First-principles data

When a 2D sheet of In8 S1 Se3 Te4 (+1.5% biaxial strain in its plane) is calculated with GGA-PBEsol, the me* is 0.18 mₑ.